Computed values

## (221)-oriented CoAl₆ surface (#63), spin-restricted
r²SCAN+rVV10 results
surface energy σ: 1.2 J/m^2